Simulation summary

| crystal | method | result |
|---|---|---|
| Al(CH$_{3}$)$_{2}$F surface species on an Al$_{3}$Ta(110) slab with aluminum termination | rev-vdW-DF2 | shortest aluminum-aluminum bond from adsorbate to surface 2.63 Å; shortest interfacial Al–Ta bond, adsorbate Al to surface Ta 2.83 Å; shortest interfacial C–Al bond, adsorbate C to surface Al 2.18 Å; shortest interfacial F–Al bond, adsorbate F to surface Al 1.87 Å; length of the longest Al-C bond within the adsorbed species 2.22 Å; aluminum–fluorine bond length in the adsorbate 1.88 Å |
| Al(C2H5)2Cp adsorbed on Al/Sc-terminated Al3Sc(111) | rev-vdW-DF2 | shortest aluminum-aluminum bond from adsorbate to surface 2.64 Å; shortest interfacial Al–Sc bond, adsorbate Al to surface Sc 2.95 Å; shortest interfacial C–Sc bond, adsorbate C to surface Sc 2.46 Å; shortest interfacial H–Sc bond, adsorbate H to surface Sc 2.23 Å; shortest interfacial C–Al bond, adsorbate C to surface Al 2.16 Å; length of the longest Al-C bond within the adsorbed species 2.35 Å |